crystal & space group & system & method & remark & result \\
\hline
m-HfO2(010) between W(110) electrodes & - & W atom (bonded to 1 O at 2.31 Å and 8 W at 2.67 to 3.33 Å; 2.7 Å from the defect's centre; 0.3 Å outside the electrode's outer plane) at Si on Hf's site (2.8 Å into the monoclinic HfO2(010) from the electrode's outer plane) in a stack & PBEsol ΔSCF on r²SCAN geometries & atoms' shifts narrowly missed their lab check; one small model of the interface; includes a wider rearrangement of the stack; atoms move off their sites & ΔEB(W 4f) relative to the same atom in the defect-free system 0.23 eV; initial-state component of the W 4f CLS vs. the same atom in the defect-free cell 0.34 eV; final-state (screening) contribution to the W 4f binding energy shift relative to the same atom in the defect-free structure -0.11 eV \\
MoF6 adsorbate on a clean bixbyite Y2O3(111) slab & - & coverage 0.52 per nm², intact & HSE06-D3//r²SCAN+rVV10 & not checked against measurements; at best metastable, as a reacted form is lower in r2SCAN+rVV10 & adsorption energy, negative when adsorption is favourable -3.30 eV \\
hydrogen-terminated silicon (100)-(2×1) with singly capped dimer atoms, modified by adding 5.1 × 10¹⁴ cm⁻² of HCl & - & recoil ejection of SiH3 from the surface, kick along the outward normal to the group SiH3 as a whole, which has 1 Si-Si bond to the surface and whose Si lies 2.39 Å below the highest atom, 1.18 nm² cell at 0 K & RPBE on r²SCAN geometries & the same calculation in r2SCAN missed its lab check on differences between elements' cohesive energies & energy to remove a neutral SiH3 fragment to infinity without any relaxation 2.27 eV \\
MoC (molybdenum monocarbide) & P-6m2 & vacancy-assisted Si migration, on Mo's site, paired with a vacancy of Mo & DFT-r2SCAN & not checked against measurements & Eb(solute–vacancy), with Eb > 0 for attraction 0.98 eV \\
second activated complex formed as HF acts with H3O⁺ to break the Si–N bond of Si(OH)3-NHSi(CH3)3 (a cluster mimicking SiCN) in aqueous solution & - & 3 further explicit waters, etchant at 1 mol/L, its parts already together, associative path; at this point: Si-N breaks & ωB97M-V/SMD//B3LYP-D4 & - & Wiberg bond order (WBO) of the silicon–nitrogen bond to the leaving group 0.11; central Si atomic charge (IAO) 1.98 e; IAO-derived partial atomic charge on the N being displaced -0.99 e \\
short-circuited Mo(110)/wurtzite Al0.67Sc0.33N(0001)/Mo(110) capacitor & - & 8 cation planes thick, ordered alloy with zigzag chains of the rarer cation, bcc Mo strained to fit the film, abrupt single-domain model, with Ru in place of the metal of the electrode's first plane at its top interface, polarized away from the top interface & PBEsol with a finer k-mesh on r²SCAN+rVV10 geometries & the same calculation in HSE06 missed its lab check; an electrode reconstructed & electron barrier height for polarization directed away from the interface 1.29 eV; electron injection barrier at the electrode to which the polarization points 1.09 eV; hole barrier height for polarization directed away from the interface 1.47 eV; depth of the valence-band maximum below the electrode Fermi level (P toward the interface) 1.67 eV \\
NiSi2 & Fm-3m & interstitial Nb & DFT-r2SCAN & - & net Bader charge of niobium 0.72 e; local magnetic moment on Nb 0 μ_B; V_rel 17.7 Å³; shortest Nb-Si interatomic distance 2.50 Å; shortest Nb-Ni interatomic distance 2.80 Å \\
rutile TiO2 with 1 Nd for Ti and 1 Ta for Ti in 16 formula units & - & lowest arrangement found, stress-free, space group Cm, the ideal rutile cell's axes a ≤ b & r²SCAN+rVV10 & not checked against measurements; the rutile cell is partly reconstructed; the rutile cell can't hold a distortion that may lower it & lattice parameter a 4.627 Å; unit cell parameter b 4.627 Å; lattice constant c 3.014 Å; V_cell/Z 32.26 Å³; max(abs(α − 90°), abs(β − 90°), abs(γ − 90°)) 0.5 ° \\
Co & Fm-3m & step along [011] on the (100) surface, unreconstructed, one layer high, from the vicinal (5 -1 1) surface with terraces 6.1 Å wide, for the Co atom with 7 neighbours within 2.94 Å & DFT-PBEsol & - & outward displacement from the bulk position normal to the vicinal surface -0.10 Å; mean bond-length relaxation (d − d_bulk)/d_bulk -2.0 %; mean energy of the filled d states (EF set to zero) -2.03 eV; site-resolved magnetic moment 1.81 μ_B \\
GaAl3P4 & P-43m & interstitial Cr, an ordered alloy & r²SCAN with HSE06 band edges & a lower state may be missing; a charge may not be stable & max. stable charge state q 2 e \\
CaTiO3–CaHfO3 perovskite superlattice with (111) orientation & - & 2 and 2 cation planes in turn, stress-free, space group Pc, pseudocubic axes a ≤ b ≤ c, single domain at 0 K and fixed strain & DFT-PBEsol & the same calculation in r2SCAN+rVV10 missed its lab check; r2SCAN+rVV10 overestimates undoped CaTiO3's permittivity & Tr(ε_static)/3 76.1; out-of-plane static relative permittivity 60.5; total (electronic + ionic) dielectric constant along a 83.6; total (electronic + ionic) dielectric constant along b 72.3; static dielectric constant along c 72.3 \\
Si2N2O (disilicon dinitride oxide) & Cmc2_1 & pair made of a B-on-Si substitution and an O antisite on the N site, charge -1, spin 1/2, about C1 symmetry, nucleus: N with 1 B at 1.54 Å and 2 Si at 1.70 to 1.71 Å, 1.54 Å from the atom with the most spin & r²SCAN on HSE06 geometries & this charge is never the stable one; in a test radical the isotropic part was over 25% off the all-electron value & ¹⁴N isotropic hyperfine coupling constant 16.4 MHz; axial part b of the ¹⁴N hyperfine interaction (A∥ = a_iso + 2b) 2.58 MHz \\